* Ti₂Nb₂CN₃ [P4mm], (110)-oriented surface, 8.7 Å thick film: r²SCAN average distance from each atom to its closest neighbor 2.086 Å, slab thickness between the outermost nuclei 6.945 Å, minimum atomic pair distance r_min 1.989 Å
* MgCd₂Hg₂S₅ [Imm2], (100)-oriented surface, 8.2 Å thick film: r²SCAN average distance from each atom to its closest neighbor 2.463 Å, slab thickness between the outermost nuclei 6.660 Å, minimum atomic pair distance r_min 2.389 Å
* ordered In₀.₅Ga₀.₅Te [I4/mcm], (101)-oriented surface, 7.8 Å thick film: GGA-PBEsol average distance from each atom to its closest neighbor 2.723 Å, slab thickness between the outermost nuclei 6.158 Å, minimum atomic pair distance r_min 2.479 Å
* Na₂CuF₄ [P2₁/c], (010)-oriented surface, 9.2 Å thick film: r²SCAN average distance from each atom to its closest neighbor 1.997 Å, slab thickness between the outermost nuclei 8.063 Å, minimum atomic pair distance r_min 1.898 Å
* CrGeO₄ [I4₁md], (110)-oriented surface, 6.6 Å thick film: r²SCAN average distance from each atom to its closest neighbor 1.820 Å, slab thickness between the outermost nuclei 6.280 Å, minimum atomic pair distance r_min 1.770 Å
* TmMnO3 [Pnma], (001) surface, 5.2 Å film: GGA-PBEsol average distance from each atom to its closest neighbor 1.943 Å, slab thickness between the outermost nuclei 4.274 Å, minimum atomic pair distance r_min 1.808 Å
* GaAl₃N₂P₂ [Cm], (010)-oriented surface, 3.5 Å thick film: r²SCAN average distance from each atom to its closest neighbor 1.907 Å, slab thickness between the outermost nuclei 2.752 Å, minimum atomic pair distance r_min 1.767 Å
* NbPd2 [Immm], (010) surface, 5.9 Å film: r²SCAN average distance from each atom to its closest neighbor 2.754 Å, slab thickness between the outermost nuclei 3.947 Å, minimum atomic pair distance r_min 2.717 Å
* Mg6MnGa2, (10-10) film, about 14 Å thick (on the ordered crystal's own axes), with Al for the outermost Ga: GGA-PBEsol average distance from each atom to its closest neighbor 2.855 Å, geometric thickness (center to center of the outermost atoms) 12.01 Å, nearest-neighbour separation between a substitutional atom and the host film 2.860 Å
* V3CrMn [Cmcm], (001) surface, 4.0 Å film: r²SCAN average distance from each atom to its closest neighbor 2.265 Å, slab thickness between the outermost nuclei 1.873 Å, minimum atomic pair distance r_min 2.223 Å
* NbWSnS6 [Cm], sheet, 2 layers: r2SCAN+D3(BJ) average distance from each atom to its closest neighbor 2.459 Å, geometric thickness (center to center of the outermost atoms) 9.349 Å, average interlayer spacing 6.117 Å
* In₂O₃ [C2/m], (001)-oriented surface, 13.2 Å thick film: r²SCAN average distance from each atom to its closest neighbor 2.127 Å, slab thickness between the outermost nuclei 11.07 Å, minimum atomic pair distance r_min 2.066 Å